With r2SCAN, we obtain for LiSrCdInSe4 [I-4, No. 82] a V/N of 27.0 Å³/atom.
Calculations on triclinic cupric tungstate [P-1, No. 2] (start: r²SCAN) with spin-polarised G0W0@r2SCAN (with r2SCAN+U's spin-orbit coupling added) yield a fundamental gap from one-shot GW on top of r2SCAN with SOC included of 2.27 eV, an exchange splitting of the conduction band edge from G0W0 on top of r2SCAN including spin-orbit coupling of 0.00 eV and a position of the lowest empty d state relative to the CBM from r²SCAN-based G₀W₀ with spin-orbit coupling of 0.00 eV.